Simulation summary

Task: estimate the rev-vdW-DF2 result for CH2C(N)NH* → CH2C(N)N* + H* on Ni/Si-terminated NiSi(111) (remark: not checked against measurements).
Answer: ΔE_rxn (species adsorbed separately) 0.07 eV

Task: estimate the rev-vdW-DF2 result for the reaction MoO2I* → MoOI* + O* on Mo(110) precovered with 6.2 O per nm² (1.12 nm² cell) (remark: this method puts whole depositions too far uphill; the layer rearranges into a higher form than its reference, and a lower one may exist).
Answer: ΔE_rxn (species adsorbed separately) -0.67 eV